Simulation summary

Compound & System & Theory & Remark & Ge 3d5/2 core ionization energy (relative to the vacuum level of the surface with no adsorbate, calibrated using one experimental peak) [eV] & XPS chemical shift of Ge 3d5/2 from the substrate component [eV] \\
\hline
Ge(100)-p(2×2) (clean, buckled dimers) & surface Ge atom (bonded to 3 Ge, and to Al of the adsorbate; 0.3 Å below the adsorbate-free surface's top heavy atom; one of 2 alike) beside the adsorbed product of the step AlMe2* → AlMe* + Me* (earlier: AlMe3 monomer dissociates at its bond to Me), coverage 0.78 per nm² & PBEsol ΔSCF on r2SCAN+rVV10 geometries & its lab check passed, but had no case like this; a 3p hole stands in for the 3d one; the product may have lower forms & 33.53 & -0.30 \\